Task: estimate the r²SCAN+rVV10 result for AgBaTeBr (P4/nmm).
Answer: electron effective mass 0.33 m0

Q: What does r²SCAN+U give for NpTl₂LiCl₆ (P2₁/c)?
A: The formation enthalpy is -1.85 eV/atom.

Task: estimate the r2SCAN result for Ru₃Zr₃SiP₂ (P6̄2m).
Answer: imaginary dielectric function ε_2 (interband only) at 0.5 eV 36, imaginary dielectric function ε_2 (interband only) at 0.75 eV 23, imaginary dielectric function ε_2 (interband only) at 1 eV 18, imaginary dielectric function ε_2 (interband only) at 1.25 eV 26, imaginary dielectric function ε_2 (interband only) at 1.5 eV 22 and imaginary dielectric function ε_2 (interband only) at 2 eV 26

Q: What does r2SCAN give for ScTi4Pt5 (P4/mmm)?
A: The Sc 3d electron count per atom (filled states) is 1.9, the band center ε_3d − E_F of occupied Sc states is -2.58 eV, the Ti 3d electron count per atom (filled states) is 2.8, the band center ε_3d − E_F of occupied Ti states is -2.18 eV, the Pt 5d electron count per atom (filled states) is 8.9 and the band center ε_5d − E_F of occupied Pt states is -4.14 eV.

Q: What does r²SCAN+rVV10 give for Cs4SnSiSe6 (Cm)?
A: The electron effective mass is 1.70 m0.

Task: estimate the r²SCAN+rVV10 result for LuTeI (P3m1).
Answer: energy offset between the first and second valence bands 0.00 eV

Task: estimate the r²SCAN+U result for Mo₂Cr₂LaSr₃O₁₂ (Pm).
Answer: hull distance 15 meV per atom and density 6.07 g/cm3

Q: What does r2SCAN give for Pt₉RhMg₂ (P4/mmm)?
A: The Rh 4d electron count per atom (filled states) is 8.2, the band center ε_4d − E_F of occupied Rh states is -2.77 eV, the Pt 5d electron count per atom (filled states) is 9.0 and the band center ε_5d − E_F of occupied Pt states is -3.44 eV.

Task: estimate the r2SCAN result for TiZr₄Sc₂ (R3m).
Answer: plasma frequency ω_p 2.78 eV, root-mean-square Fermi velocity 2.60 ×10⁵ m/s, ρλ 18.2 ×10⁻¹⁶ Ω m², minimum plasma frequency 1.91 eV, maximum Drude plasma frequency 3.12 eV and resistivity scaling figure of merit ρλ for the best axis 14.7 ×10⁻¹⁶ Ω m²

Q: What does r2SCAN give for AlCrMn₂ (P4/mmm)?
A: The V_zz at the Mn nucleus is -1.41 ×10²¹ V/m², the η of the EFG at Mn is 0.00, the size of the Mn NMR quadrupolar coupling C_Q is 11.2 MHz, the maximum manganese nuclear quadrupole resonance (NQR) frequency is 3.37 MHz, the V_zz at the Cr nucleus is -0.88 ×10²¹ V/m² and the η of the EFG at Cr is 0.00.

Task: estimate the r2SCAN result for Pt₄Ba₂Sb₃As (P4̄m2).
Answer: unscreened Drude plasma energy 4.06 eV, minimum unscreened plasma energy over polarizations 1.99 eV, lowest plasmon energy 12.49 eV, −Re(ε)/Im(ε) at a wavelength of 633 nm 0.29, α_s (opaque sample) 44 % and light transmittance τ_v of a 10 nm layer 40 %

Task: estimate the HSE06 result for PuAuBi₂O₈ (P1̄).
Answer: theoretical band gap 2.02 eV

Q: What does r2SCAN give for La3Mg4Ga4 (Immm)?
A: The optical reflectivity R at 450 nm is 65 %, the optical reflectivity R at 550 nm is 61 %, the optical reflectivity R at 633 nm is 59 % and the optical reflectivity R at 650 nm is 59 %.

Task: estimate the r2SCAN result for tetragonal ThAs₂.
Answer: imaginary dielectric function ε_2 (interband only) at 0.5 eV 26, imaginary dielectric function ε_2 (interband only) at 0.75 eV 29, imaginary dielectric function ε_2 (interband only) at 1 eV 21, imaginary dielectric function ε_2 (interband only) at 1.25 eV 14, imaginary dielectric function ε_2 (interband only) at 1.5 eV 8.8 and imaginary dielectric function ε_2 (interband only) at 2 eV 6.5

Task: estimate the r²SCAN+U result for CrP₄O₁₁ (P2₁/c).
Answer: theoretical band gap 1.95 eV

Q: What does r2SCAN give for Al₅Ag₇La (Imm2)?
A: The plasma frequency ω_p is 3.79 eV, the root-mean-square Fermi velocity is 5.47 ×10⁵ m/s, the ρλ is 20.7 ×10⁻¹⁶ Ω m², the minimum plasma frequency is 3.62 eV, the maximum Drude plasma frequency is 4.05 eV and the resistivity scaling figure of merit ρλ for the best axis is 19.2 ×10⁻¹⁶ Ω m².

Task: estimate the r²SCAN+rVV10 result for C₁₉H₁₃NO (P1̄).
Answer: m_h* along a 6.9 m0 and m_h* (14° from b) 28 m0

Task: estimate the r²SCAN+U result for MgCr₂O₁₀P₂ (Fddd).
Answer: Cr local moment 1.84 Bohr magnetons

Task: estimate the r2SCAN result for Ta₄SrO₁₁ (P6₃22).
Answer: elastic stiffness C11 213 GPa, elastic stiffness C12 206 GPa, elastic stiffness C13 117 GPa, elastic stiffness C33 400 GPa and elastic stiffness C44 96.5 GPa

Task: estimate the r²SCAN+rVV10 result for BiYb₂Cs₂As (P4mm).
Answer: hull distance 69 meV per atom, cohesive energy of the solid 2.87 eV/atom, density 6.30 g/cm3 and SOC-corrected formation energy -0.900 eV/atom

Q: What does r2SCAN give for PdSrF₄ (Fddd)?
A: The electron DOS effective mass is 12 m0, the conduction band effective density of states N_c at 300 K is 1e+21 cm⁻³, the CB1–CB2 separation is 0.00 eV, the m_h is 10 m0, the density-of-states mass m_d* for holes is 13 m0 and the valence band effective density of states N_v at 300 K is 1.2e+21 cm⁻³.

Task: estimate the r2SCAN result for Pd₃MgAs₂ (C2/m).
Answer: ρλ along the worst axis 41.9 ×10⁻¹⁶ Ω m²

Task: estimate the r²SCAN+rVV10 result for C3H8Cl4N2O2W (P21/c).
Answer: V_zz at the W nucleus -37.7 ×10²¹ V/m² and η of the EFG at W 0.15

Q: What does r²SCAN+rVV10 shifted to the HSE06 gap give for C₂H₅N₉O (P2₁/c)?
A: The n (λ = 589 nm, E at 21° to c) is 1.45, the refractive index at 589 nm for light polarized at 21° to a is 1.88 and the refractive index along the b axis at 589 nm is 1.88.

Q: What does r²SCAN+rVV10 give for Cd2AuGaTe4 (I-42m)?
A: The Au 5d electron count per atom (filled states) is 9.8, the normalized first moment of the occupied Au 5d projected density of states about the VBM is -3.58 eV, the Cd 4d electron count per atom (filled states) is 10, the normalized first moment of the occupied Cd 4d projected density of states about the VBM is -8.83 eV, the Ga 4s electron count per atom (filled states) is 1.2 and the normalized first moment of the occupied Ga 4s projected density of states about the VBM is -7.48 eV.

Q: What does r2SCAN give for AlGaPd (I4mm)?
A: The imaginary dielectric function ε_2 (interband only) at 0.5 eV is 7.3, the imaginary dielectric function ε_2 (interband only) at 0.75 eV is 6.4, the imaginary dielectric function ε_2 (interband only) at 1 eV is 12, the imaginary dielectric function ε_2 (interband only) at 1.25 eV is 26, the imaginary dielectric function ε_2 (interband only) at 1.5 eV is 23 and the imaginary dielectric function ε_2 (interband only) at 2 eV is 18.

Task: estimate the r2SCAN result for Ba2AgAl2 (C2/c).
Answer: Ba 5d partial density of states at the Fermi level per eV per Ba atom 0.68, Ag 4d partial density of states at the Fermi level per eV per Ag atom 0.040 and Al 3p partial density of states at the Fermi level per eV per Al atom 0.48

Task: estimate the r2SCAN result for TiYP₂ (R3̄m).
Answer: plasma frequency ω_p 3.61 eV, root-mean-square Fermi velocity 4.34 ×10⁵ m/s, ρλ 17.8 ×10⁻¹⁶ Ω m², minimum plasma frequency 3.57 eV, maximum Drude plasma frequency 3.68 eV and resistivity scaling figure of merit ρλ for the best axis 17.3 ×10⁻¹⁶ Ω m²

Task: estimate the r²SCAN+rVV10 result for C₁₀H₆N₂O₄S (P1̄).
Answer: energy offset between the first and second valence bands 0.38 eV

Task: estimate the r2SCAN result for Ga₁₁Ti₅ (P4mm).
Answer: Ti 3d partial density of states at the Fermi level per eV per Ti atom 0.72, Ga 4s partial density of states at the Fermi level per eV per Ga atom 0.021 and Ga 4p partial density of states at the Fermi level per eV per Ga atom 0.091

Q: What does r2SCAN give for CoMgGe (P4/nmm) (remark: With all its spins parallel, the crystal lies 0.62 meV per spin above this order in r2SCAN, which is far less than in the model. So its spins don't follow the model, and none of these values can be relied on)?
A: The site-averaged Co spin moment m_s in atom-centred spheres is 0.41 Bohr magnetons.

Q: What does r²SCAN shifted to the HSE06 gap with spin–orbit coupling give for PbNa₄Si₂S₆ (C2)?
A: The absorption threshold for vertical transitions at α = 1 μm⁻¹ is 2.93 eV, the theoretical absorption edge offset above E_g is 0.37 eV, the absorption threshold for vertical transitions at α = 10 μm⁻¹ is 3.21 eV, the coefficient of direct absorption for 589 nm light is 0.00 per μm and the theoretical maximum power conversion efficiency of a 0.5 μm thick solar cell from direct absorption is 4.6 %.